Calculated properties

1. Ti3NiIr2ZnAl2 [Amm2, orthorhombic]: r2SCAN mean interband ε2 from 800 to 2500 nm 31
2. Rb2NaNpS4 [P2/m, monoclinic]: r2SCAN+rVV10 shifted to the HSE06 gap refractive index at 589 nm (at 51° from c) 2.28, refractive index at 589 nm (at 33° from a) 2.89, refractive index at 589 nm (along b) 4.83
3. Bi3BS6 [Cmc21, orthorhombic]: r2SCAN energy above hull 73 meV/atom, cohesive energy 3.45 eV/atom, density 5.91 g/cm³, formation energy with spin-orbit coupling -0.270 eV/atom
4. Ba5Zr2N6 [P-1, triclinic]: r2SCAN electron effective mass 0.62 electron masses
5. HgPdF5 [C2/c, monoclinic]: r2SCAN calculated least direct gap 0.80 eV, calculated band gap with spin-orbit coupling 0.63 eV
6. Ba3SbP [P21/c]: r2SCAN+rVV10 electrons per atom (filled shells, Ba 5p) 6.0, band centre from the valence band top (filled shells, Ba 5p) -13.37 eV, electrons per atom (filled shells, Sb 5s) 1.8, band centre from the valence band top (filled shells, Sb 5s) -7.83 eV, electrons per atom (filled shells, Sb 5p) 4.9, band centre from the valence band top (filled shells, Sb 5p) -1.05 eV
7. LiTeO2Br [P21/m, monoclinic]: r2SCAN+rVV10 shifted to the HSE06 gap refractive index at 589 nm (at 42° from a) 2.10, refractive index at 589 nm (along b) 2.35, refractive index at 589 nm (at 37° from c) 2.38
8. La2MnCrO6 [P-1]: r2SCAN+U gap slope with pressure -16.9 meV/GPa, calculated gap slope with log volume 2.79 eV, calculated least direct gap slope with log volume 2.33 eV, log moment slope with log volume 0.27, hydrostatic bulk modulus 165 GPa